First-principles data

DFT (r2SCAN) run on titanium carbide (TiC) (#225), B interstitial, B2H6 and H2 partial pressures of 1 bar each, compound formation neglected (remark: not checked against measurements) finished: log10 of the solubility in B atoms per host atom (100 °C) = -20.6, log10 of the solubility in B atoms per host atom (400 °C) = -9.2, log10 of the solubility in B atoms per host atom (800 °C) = -3.8
DFT (PBEsol) run on platinum (Pt) (#225), atomic H adsorbate on the (111)-oriented surface, unreconstructed vicinal (332), close-packed B-type steps (triangular microfacet), terrace width 12.8 Å, one H per 8.3 Å of step length, H at a step site bound to 1 step-edge Pt finished: height above the unrelaxed step edge = 1.39 Å, offset from the unrelaxed step edge towards the lower terrace = 0.45 Å, shortest H-Pt distance = 1.57 Å
rev-vdW-DF2 on r2SCAN+rVV10 geometries run on single Fe atom on a freestanding h-BN sheet, one layer thick, with a divacancy (remark: not checked against measurements; leaving the opening costs more) finished: barrier to pass through the sheet from where it lands = 0.22 eV
rev-vdW-DF2 run on elementary step CH2C(O)CHCO* + * → CH2C(CH)O* + CO* on Ni(111) finished: C-C distance in the transition state (breaking bond) = 1.86 Å, magnitude of the transition state's imaginary frequency (rigid slab) = 426 cm-1, net Bader charge on the adsorbate in the transition state = -1.09 e, zero-point correction to the forward barrier = -0.06 eV
binary-encounter-Bethe (BEB) theory on Hartree-Fock orbitals with an ωB97M-V threshold run on gaseous BMe3(NCMe), name: (acetonitrile)trimethylboron (remark: not checked against measurements) finished: electron-impact ionization rate coefficient (Maxwellian electrons, kT = 2 eV) = 4.8e-16 m³/s, electron-impact ionization rate coefficient (Maxwellian electrons, kT = 3 eV) = 3.7e-15 m³/s, electron-impact ionization rate coefficient (Maxwellian electrons, kT = 5 eV) = 2.4e-14 m³/s, electron-impact ionization rate coefficient (Maxwellian electrons, kT = 10 eV) = 1.2e-13 m³/s
transition-state theory on rev-vdW-DF2//r2SCAN+rVV10 run on amorphous Si2N2O with 1.7 NH2, 3.4 OH and 3.4 NH per nm², reaction N-H* + PH2(tBu) → N-PH(tBu)* + H2 (PH2(tBu) = (tert-butyl)phosphine), 1.18 nm² cell, gas at 10 Pa (remark: this method missed its lab check on sticking probabilities; its edge-sharing tetrahedra may be unusually reactive; one patch of a glass that a learned potential made; the slab has a lower form; with estimated vibrations) finished: log10 of the net rate per site in s⁻¹, ignoring competing reactions (150 °C) = -21.2, log10 of the net rate per site in s⁻¹, ignoring competing reactions (250 °C) = -17.2, log10 of the net rate per site in s⁻¹, ignoring competing reactions (350 °C) = -14.5, log10 of the net rate per site in s⁻¹, ignoring competing reactions (450 °C) = -12.6
RPBE run on self-diffusion in bulk Cu (remark: the same calculation in r2SCAN missed its lab check) finished: activation energy including any defect formation = 1.69 eV
DFT (r2SCAN) run on N occupying the oxygen site in amorphous 5:1:6 In-Ga-Zn oxide, O site with Ga–O = 1.82 Å, Zn–O = 1.85 Å and In–O = 2.06 Å before defect formation (remark: a learned potential made the glass; not checked against measurements, and a related check on crystals missed; the RPA puts such levels lower in energy; one site in one model) finished: transition level below conduction band (+1/-1) = 0.27 eV